1. tetragonal La2AcMnPO3Te (space group No. 129), transition: Néel: r2SCAN fit to orders mean-field Néel temperature by the fit to orders 1520 K, Curie-Weiss temperature by the fit to orders -2760 K, magnon bandwidth by the fit to orders 178 meV, magnon speed by the fit to orders 51.4 km/s
2. tetragonal ZnMn3Te4 (space group No. 129), transition: Néel: r2SCAN+rVV10 fit to orders mean-field Néel temperature by the fit to orders 1213 K, Curie-Weiss temperature by the fit to orders -2138 K, magnon bandwidth by the fit to orders 125 meV, magnon speed by the fit to orders 37.2 km/s